Calculated properties

Formula & Case & Method & Remark & net Ru atom uptake per ALD cycle at 100 °C [atoms/nm²] \\
\hline
ABC thermal ALD cycle for Ru on Ru(10$\bar{1}$5) (A = Ru(dmbd)(CO)$_3$, B = O$_2$, C = H$_2$) & doses: 10 Pa for 2 s then 100 Pa for 10 s then 100 Pa for 10 s, with 5 s purges, dmbd: 2,3-dimethylbutadiene & a mean-field microkinetic model on r2SCAN+rVV10//rev-vdW-DF2 (worse than guessing on published processes) & this model missed its lab check; every site acts as a step edge in the model; the precursor already loosens a ligand as it lands; the model has no sink for the precursor's carbon, so any that stays limits growth; no growth of Ru; that may be false, as this functional puts deposition too far uphill & 0.00 \\